Computed values

Calculations on Ag7Cu3 in P4/mmm with DFT-PBEsol yield a lowest optical phonon frequency at Γ (imaginary shown as negative) of 40.88 cm⁻¹.

Calculations on Au2Ag3Cu2 in Cmmm with DFT-PBEsol yield a lowest optical phonon frequency at Γ (imaginary shown as negative) of 35.89 cm⁻¹.

Calculations on Ta2TiO6 in P4_2/mnm with DFT-PBEsol (remark: doubtful) yield a lowest optical phonon frequency at Γ (imaginary shown as negative) of 62.87 cm⁻¹.

Calculations on Ti2NbZn in I4/mmm with DFT-PBEsol yield a lowest optical phonon frequency at Γ (imaginary shown as negative) of 161.4 cm⁻¹.

Calculations on NiBiO4 in I4_1md with MACE-MPA-0 (machine-learned potential) yield a lowest optical phonon frequency at Γ (imaginary shown as negative) of 86.57 cm⁻¹.

With MACE-MPA-0 (machine-learned potential), we obtain for CoNiAl3 in Imm2 a lowest optical phonon frequency at Γ (imaginary shown as negative) of 94.46 cm⁻¹.

Calculations on ZnRe2O8 in P-3m1 with SevenNet-l3i5+D3(BJ) (machine-learned potential) yield a lowest optical phonon frequency at Γ (imaginary shown as negative) of -30.26 cm⁻¹.

With SevenNet-l3i5 (machine-learned potential), we obtain for V10Mn in C2/m a lowest optical phonon frequency at Γ (imaginary shown as negative) of 96.64 cm⁻¹.